{"compound": "CaFe2As2", "space_group": "I4/mmm, No. 139", "method": "DFT-r2SCAN", "G [GPa]": 24, "E-modulus [GPa]": 63}
{"compound": "Sc5AsSe4", "space_group": "Immm, No. 71", "method": "DFT-PBEsol", "G [GPa]": 48, "E-modulus [GPa]": 123}
{"compound": "Ba3Fe3Ge2NbO14", "space_group": "P321", "method": "r²SCAN+U", "G [GPa]": 36, "E-modulus [GPa]": 95}
{"compound": "AgCu4Hg8Ga3S16", "space_group": "I-4", "method": "DFT-r2SCAN", "G [GPa]": 20, "E-modulus [GPa]": 55}
{"compound": "ordered Sn0.25Ge0.5Si0.25", "space_group": "I-42d, No. 122", "method": "DFT-PBEsol", "G [GPa]": 43, "E-modulus [GPa]": 107}
{"compound": "ordered Hf0.5Zr1.5C", "space_group": "R-3m, No. 166", "method": "DFT-r2SCAN", "G [GPa]": 75, "E-modulus [GPa]": 191}
{"compound": "YCr2Si2C", "space_group": "P4/mmm", "method": "DFT-r2SCAN", "G [GPa]": 106, "E-modulus [GPa]": 258}
{"compound": "B", "space_group": "Pnnm", "method": "r²SCAN+rVV10", "G [GPa]": 249, "E-modulus [GPa]": 547, "observed": "B (phase not stated): shear modulus = 203 GPa, Young's modulus = 380 GPa (fiber)"}
{"compound": "BaGa(BO3)F2", "space_group": "P6_3/m, No. 176", "method": "DFT-r2SCAN", "G [GPa]": 43, "E-modulus [GPa]": 109}
{"compound": "La15Ni8O32", "space_group": "Cm", "method": "DFT-r2SCAN", "G [GPa]": 71, "E-modulus [GPa]": 183}
{"compound": "PbLa2O2", "space_group": "I4/mmm, No. 139", "method": "r²SCAN+rVV10", "G [GPa]": 33, "E-modulus [GPa]": 83}
{"compound": "Sc3IrO6", "space_group": "R-3, No. 148", "method": "DFT-r2SCAN", "G [GPa]": 64, "E-modulus [GPa]": 174}
{"compound": "K3Ta2O7", "space_group": "I4/mmm, No. 139", "method": "DFT-r2SCAN", "G [GPa]": 57, "E-modulus [GPa]": 144}
{"compound": "Pt3Bi4Te2", "space_group": "P31m, No. 157", "method": "r²SCAN+D4", "G [GPa]": 19, "E-modulus [GPa]": 51}
{"compound": "Zr3Ni3N", "space_group": "Fd-3m, No. 227", "method": "DFT-r2SCAN", "G [GPa]": 96, "E-modulus [GPa]": 246}
{"compound": "GdO(NO3)", "space_group": "Aem2", "method": "r²SCAN+rVV10", "G [GPa]": 33, "E-modulus [GPa]": 81}
{"compound": "La3MgO", "space_group": "Pm-3m, No. 221", "method": "r²SCAN+rVV10", "G [GPa]": 35, "E-modulus [GPa]": 88}
{"compound": "CsZnTl4", "space_group": "Cmcm, No. 63", "method": "DFT-r2SCAN", "G [GPa]": 9, "E-modulus [GPa]": 25}
{"compound": "FeTi2O2(PO4)2", "space_group": "P2_1/c, No. 14", "method": "r²SCAN+U", "G [GPa]": 47, "E-modulus [GPa]": 122}
{"compound": "Ba2Mg3F10", "space_group": "C2/m, No. 12", "method": "DFT-r2SCAN", "G [GPa]": 38, "E-modulus [GPa]": 98}
{"compound": "Dy3Au4Zn2", "space_group": "Amm2, No. 38", "method": "r²SCAN+rVV10", "G [GPa]": 32, "E-modulus [GPa]": 86}
{"compound": "Y4Fe3Al16", "space_group": "P4/mmm, No. 123", "method": "DFT-r2SCAN", "G [GPa]": 68, "E-modulus [GPa]": 162}
{"compound": "Y4BeS2", "space_group": "Cmcm, No. 63", "method": "DFT-r2SCAN", "G [GPa]": 42, "E-modulus [GPa]": 105}
{"compound": "V2MoRu", "space_group": "Fm-3m, No. 225", "method": "DFT-r2SCAN", "G [GPa]": 123, "E-modulus [GPa]": 319}
{"compound": "Ba2InO3I", "space_group": "P4/nmm, No. 129", "method": "DFT-r2SCAN", "G [GPa]": 21, "E-modulus [GPa]": 52}
{"compound": "NaInTe2", "space_group": "I-42d", "method": "DFT-r2SCAN", "G [GPa]": 6, "E-modulus [GPa]": 17}
{"compound": "spinel CdRh2O4", "method": "r²SCAN+rVV10", "G [GPa]": 41, "E-modulus [GPa]": 115}
{"compound": "BeB2C2", "space_group": "Pmmn, No. 59", "method": "DFT-r2SCAN", "G [GPa]": 163, "E-modulus [GPa]": 386}
{"compound": "Mn6ZnGaN2", "space_group": "P4/mmm, No. 123", "method": "DFT-r2SCAN", "G [GPa]": 69, "E-modulus [GPa]": 171}
{"compound": "La3Cu4Si4", "space_group": "Immm", "method": "DFT-r2SCAN", "G [GPa]": 59, "E-modulus [GPa]": 148}
{"compound": "Tm2Ni2In", "space_group": "Cmmm", "method": "DFT-r2SCAN", "G [GPa]": 42, "E-modulus [GPa]": 109}
{"compound": "Zn2OSe", "space_group": "I-42d, No. 122", "method": "DFT-r2SCAN", "G [GPa]": 35, "E-modulus [GPa]": 95}